Simulation summary

| crystal | symmetry | method | remark | formation enthalpy [eV/atom] |
|---|---|---|---|---|
| ordered CdAlSi0.5Ge0.5O4F | C2 | SevenNet-0+D3(BJ) (machine-learned potential) | - | -2.44 |
| Ni5AgCu4Sb2 | Cm | PBEsol | - | -0.01 |
| Ni3Ag2Cu2 | C2/m | SOGGA | doubtful: it includes the strain energy of another functional's geometry | 0.12 |
| Ba2MgN6C6O6 | R-3 | r2SCAN | - | -1.38 |
| V2Rh3 | I4/mmm | PBEsol | - | -0.32 |
| C13H10N4Se5 | C2 | rVV10 | - | 0.11 |
| AuZrPO5 | C2/c | PBEsol | - | -2.22 |
| La2Sc4As2S | Cm | LDA | doubtful: it includes the strain energy of another functional's geometry | -1.11 |
| SnMo3SSe7 | Pm | r2SCAN+D3(BJ) | - | -0.49 |
| MgZn2SSe2 | Cmc21 | PBEsol | - | -0.90 |
| aluminium orthovanadate | Cmcm | WC | doubtful: it includes the strain energy of another functional's geometry | -2.65 |
| WZnO2 | R-3m | r2SCAN | - | -1.25 |
| ordered W1.5Mo1.5Ni | P4mm | LDA | - | 0.12 |
| Lu3IrO6 | R-3 | LAK | doubtful: it includes the strain energy of another functional's geometry | -3.11 |
| CrFe2Rh | I4/mmm | vdW-DF | doubtful: it includes the strain energy of another functional's geometry | 0.06 |
| ordered K0.5Li0.5NbS3 | R3 | LDA | - | -1.31 |
| Pt5CuP | P4/mmm | SevenNet-l3i5 (machine-learned potential) | - | -0.26 |
| Pt2Ni3Pb4 | P3m1 | HSE06 | - | -0.12 |
| Ta2Nb3Pt | Cmmm | r2SCAN | - | -0.24 |
| Cs2N3Br | P4/mbm | LDA | doubtful: it includes the strain energy of another functional's geometry | -0.95 |
| Ca2Ni4AgBi3 | P-4m2 | LDA | doubtful: it includes the strain energy of another functional's geometry | -0.25 |
| SrCaSnPbTe4 | P2/m | HSE06 | - | -1.09 |
| ordered Ba0.5Ca0.5ZrO3 | P4/mmm | PBEsol | - | -3.32 |
| B2Al5As4Sb3 | R3m | PBEsol | - | 0.03 |